{"compound": "Sr₂Al₂SiO₇", "space_group": "Cmm2, #35", "method": "r2SCAN", "magnetic moment per atom [μB per atom]": 0.00}
{"compound": "Ag2CdZn", "space_group": "P4/mmm", "method": "r2SCAN", "magnetic moment per atom [μB per atom]": 0.00}
{"compound": "Zn₃P₂S₈", "space_group": "P4̄n2, #118", "method": "r²SCAN+rVV10", "magnetic moment per atom [μB per atom]": 0.00}
{"compound": "monoclinic distrontium silicate", "method": "r2SCAN", "magnetic moment per atom [μB per atom]": 0.00}
{"compound": "Co₈GaO₄(PO₄)₃F₄", "space_group": "P1, #1", "method": "r²SCAN+U", "magnetic moment per atom [μB per atom]": 0.00}
{"compound": "wolframite-type magnesium wolframate", "space_group": "P2/c, #13", "method": "r²SCAN+rVV10", "magnetic moment per atom [μB per atom]": 0.00}
{"compound": "Cd₈Si₈Sb₁₅S", "space_group": "C2, #5", "method": "HSEsol", "magnetic moment per atom [μB per atom]": 0.00}
{"compound": "RbBi4Se7", "space_group": "C2/m", "method": "r²SCAN+rVV10", "magnetic moment per atom [μB per atom]": 0.00}